Q: What does PBE give for DyNi4P2 [P4_2/mnm] (remark: 4f moments left out)?
A: The magnetic moment is 0.00 μB per atom.

Q: What does r2SCAN give for Na3LaBr6 [R3]?
A: The magnetic moment is 0.00 μB per atom.

Q: What does r2SCAN give for RbSnIO6 [P6322]?
A: The magnetic moment is 0.00 μB per atom.

Task: estimate the r2SCAN+rVV10 result for ThOsCl [P-3m1] (remark: the magnetic order is undecided).
Answer: magnetic moment 0.05 μB per atom

Q: What does r2SCAN+rVV10 give for TlAgCdSe2 [P2/m]?
A: The magnetic moment is 0.00 μB per atom.

Task: estimate the r2SCAN+U result for NaVW2O8 [P2/c].
Answer: magnetic moment 0.00 μB per atom

Q: What does r2SCAN+rVV10 give for Rb3AgSnO5 [P-1]?
A: The magnetic moment is 0.00 μB per atom.

Task: estimate the r2SCAN+rVV10 result for ordered Ba0.5Sr0.5HfTe3 [Pmc2_1].
Answer: magnetic moment 0.00 μB per atom

Task: estimate the r2SCAN result for Cu2SiTe3 [C222].
Answer: magnetic moment 0.00 μB per atom

Task: estimate the r2SCAN+rVV10 result for NbPSe3 [R-3].
Answer: magnetic moment 0.00 μB per atom

Q: What does r2SCAN+rVV10 give for RbBaPS4 [Pnma]?
A: The magnetic moment is 0.00 μB per atom.

Q: What does r2SCAN give for LuFe4Si2 [P4_2/mnm]?
A: The magnetic moment is 1.33 μB per atom.

Task: estimate the r2SCAN result for FeNi3B2 [Fmm2].
Answer: magnetic moment 0.51 μB per atom

Q: What does PBE give for CeMg2Ge2 [P-3m1]?
A: The magnetic moment is 0.00 μB per atom.

Q: What does r2SCAN give for Lu2Pd2Tl [P4/mbm]?
A: The magnetic moment is 0.00 μB per atom.

Q: What does r2SCAN+rVV10 give for K2Se2 [P-62m]?
A: The magnetic moment is 0.00 μB per atom.

Task: estimate the r2SCAN+rVV10 result for NiTa2SeS4 [Cmcm].
Answer: magnetic moment 0.00 μB per atom

Task: estimate the PBE result for ThTi2O6 [C2/c].
Answer: magnetic moment 0.00 μB per atom

Q: What does r2SCAN give for Mn2NiGaC [P4/mmm]?
A: The magnetic moment is 0.00 μB per atom.

Task: estimate the PBE result for LuZrHgGa2 [Cmmm].
Answer: magnetic moment 0.00 μB per atom

Task: estimate the r2SCAN result for Lu2Pd2In [P4/mbm].
Answer: magnetic moment 0.00 μB per atom

Task: estimate the r2SCAN result for Ca2Pd2Ge [Fdd2].
Answer: magnetic moment 0.00 μB per atom

Q: What does r2SCAN+rVV10 give for CsCaZnCl5 [P-1]?
A: The magnetic moment is 0.00 μB per atom.

Q: What does LDA give for RbCd2Bi2 [Pnma]?
A: The magnetic moment is 0.00 μB per atom.